DFT results

1. Mo3S3SeTe2 (Cm), sheet, 2 layers thick: r²SCAN+rVV10 (remark: doubtful) ionization energy 4.20 eV
2. LaFeAl11 (P-1), neutral Al monovacancy (V_Al) (next to 8 Al and 1 Fe), 26-atom cell, μi = μi(pure element): WC (remark: doubtful: it includes the strain energy of another functional's geometry) formation energy 0.81 eV
3. TaPtS2Se2 (Cm), sheet, 2 layers thick: BEEF-vdW cleavage energy 0.24 J/m²
4. Ca4Al3Si (Pmm2), As substituting for Si (As_Si), 1 out of 4: r2SCAN unit cell dimension a 4.295 Å, b-axis length 4.420 Å, c lattice constant 11.41 Å, average distance from the impurity site to the 2 nearest atoms 2.668 Å, lattice volume change on a per-atom basis -0.283 %
5. (001) Ca5Pd2 surface (C2/c), 7.6 Å slab: HSE06 work function φ 2.87 eV
6. ZnFePO5 (P-1), Sb substituting for P (Sb_P), 1 out of 4: r2SCAN energy of substitution 4.90 eV
7. SrNi4Ga2 (I4/mcm): r²SCAN+rVV10 mean atomic volume 14.7 Å³/atom
8. TiNb2Mo3 (P4/mmm), Hf substituting for Nb (Hf_Nb), 1 out of 8: optB88-vdW (remark: doubtful: it includes the strain energy of another functional's geometry) energy of substitution 0.31 eV